Calculated properties

Calculations on MnVAs₂Br₂ in Pm (+1.5% [010]/[001] shear strain) with GGA-PBEsol yield a mean NN distance of 2.437 angstrom, a shortest As nearest-neighbour distance of 2.373 angstrom and a longest As–X distance (X = first-shell neighbor) of 2.427 angstrom.

With GGA-PBE, we obtain for La₂YLuO₆ in Pm (same cell size and shape as La₂YScO₆) a mean NN distance of 2.184 angstrom.